DFT results

Crystal	Symmetry	Method	Result
tetragonal LaMg2In2	I4/mmm	r2SCAN meta-GGA	E_f -0.46 eV/atom
cubic Ag7Sb	Fm-3m	r2SCAN meta-GGA	σ_abs/V for a small spherical nanoparticle in water at λ = 400–700 nm 22 μm²/μm³; σ_abs/V for a small spherical nanoparticle in water at λ = 700–1350 nm 2.0 μm²/μm³
rhombohedral Sc4PdAg2Ga	R-3m	r2SCAN meta-GGA	reflectance at a wavelength of 450 nm 40 %; reflectance at a wavelength of 550 nm 41 %; reflectance at a wavelength of 633 nm 43 %; reflectance at a wavelength of 650 nm 44 %
tetragonal Nb2MoB2	P4/mbm	r2SCAN meta-GGA	reflectance at a wavelength of 450 nm 53 %; reflectance at a wavelength of 550 nm 52 %; reflectance at a wavelength of 633 nm 53 %; reflectance at a wavelength of 650 nm 54 %
orthorhombic FeI2Cl2	Cmmm	r²SCAN+U+rVV10	total DOS at the Fermi energy calculated with SOC 0.13 per eV per atom
monoclinic C4H4N2OS	P21/c	r²SCAN+rVV10	me* at 5° from c 1.1 m0; me* (5° from a*) 2.7 m0; b-axis electron effective mass 3.8 m0
orthorhombic NH4CaCl3	Pmc21	r2SCAN meta-GGA	closest N–H contact distance 1.03 angstrom; closest H–Cl contact distance 2.34 angstrom; closest Ca–Cl contact distance 2.69 angstrom
monoclinic NaLiNi(PO4)F	P21/c	r²SCAN+U	44 component of the elastic stiffness tensor in Voigt notation 51.0 GPa; 55 component of the elastic stiffness tensor in Voigt notation 46.7 GPa; 66 component of the elastic stiffness tensor in Voigt notation 48.8 GPa; 15 component of the elastic stiffness tensor in Voigt notation 12.1 GPa; 25 component of the elastic stiffness tensor in Voigt notation 8.7 GPa; 35 component of the elastic stiffness tensor in Voigt notation -1.8 GPa